Computed values

When Cl replacing S (next to 3 Ti) in TiPtS₄ (space group P3̄m1, no. 164) (substituted fraction x = 1/16) is calculated with PET-OMat-S (machine-learned potential) (remark: doubtful: it includes the strain energy of another functional's geometry), the substitution energy is -0.84 eV.
When Sc replacing La in CaLaFe₂O₆ (space group Pmn2₁, no. 31) (substituted fraction x = 1/4) is calculated with r²SCAN+rVV10 (remark: doubtful: it includes the strain energy of another functional's geometry), the substitution energy is 1.30 eV.
We ran DFT-r2SCAN on the (010) WMoSiGe₃ surface (space group Cm, no. 8) (8.2 Å thin film) and found that its electron work function is 4.81 eV.
When IrCo₂Al₃ (space group P4/mmm, no. 123) is calculated with DFT-HSE06, the electronic DOS in a window of about ±0.4 eV centered on the Fermi energy is 0.227 states/eV per atom, the DOS spin polarization near E_F is 17.32 % and the largest local magnetic moment (spin contribution) is 0.832 Bohr magnetons.
When La replacing Ba in BaPtCu (space group P6̄m2, no. 187) (substituted fraction x = 1/8) is calculated with DFT-r2SCAN, the electronic DOS in a window of about ±0.4 eV centered on the Fermi energy is 0.397 states/eV per atom.
We ran B3LYP on Cu₄TiTe₄ (space group I4̄2m, no. 121) and found that its calculated maximum gap around the Fermi energy is 2.022 eV and its calculated occupied-unoccupied gap is 2.022 eV.
When a neutral H vacancy defect in FrAsH (space group C2/m, no. 12) (simulation box of 36 atoms) is calculated with RS-DDH (remark: doubtful), the calculated maximum gap around the Fermi energy is 1.218 eV.
When the (010) Mg₃S₂Se surface (space group Immm, no. 71) (5.3 Å thin film) is calculated with TASK, the calculated E_g is 4.77 eV.